Calculated properties

Crystal; Case; Theory; Remark; out-of-plane IR intensity per cell [km/mol]
hydroxylated α-cristobalite SiO2(101) (single silanols, 4.9 OH/nm²); "band of the Si-O stretch of OH bonded to Si (the lower in wavenumber of 2 such; 2 modes per cell) at the reacting site after the step O-H* + Mo(NMe2)4 → O-Mo(NMe2)3* + HNMe2, 1.6 nm² cell"; DFT (PBEsol); "not checked against measurements; the product may have lower forms"; 67